HSE06 predicts that a Si-for-P substitution in TiPBr (P3m1, #156) (1 out of 9) (remark: doubtful: the k-mesh, or the interpolation on it, may be too coarse) has a theoretical widest gap near the Fermi level of 0.823 eV and a theoretical gap between filled and empty levels of 0.204 eV.

PBE+D3 gives a Ga-for-Al substitution (6-fold site) in theta-alumina (1 out of 12) a theoretical widest gap near the Fermi level of 4.368 eV and a theoretical gap between filled and empty levels of 4.368 eV. In experiments on undoped Al2O3 (θ, C2/m), the band gap is 7.4 eV.